DFT results

Task: estimate the r²SCAN result for Ba8Pd2Pt (C2/m).
Answer: formation energy -0.42 eV/atom

Q: What does r²SCAN give for La2PdGa3Ge4 (P-4m2)?
A: The quadrupole coupling size (Pd) is 36.9 MHz and the highest NQR line (Pd) is 11.1 MHz.

Task: estimate the r²SCAN result for Nb2Ni3Al (P63/mmc).
Answer: absorption of a small sphere in water (400 to 700 nm) 12 μm²/μm³ and absorption of a small sphere in water (700 to 1350 nm) 4.1 μm²/μm³

Q: What does r²SCAN give for Y6Ni2Sb (Immm)?
A: The mean Bader basin volume (Y) is 22.0 Å³, the mean Bader basin volume (Ni) is 28.0 Å³ and the mean Bader basin volume (Sb) is 44.9 Å³.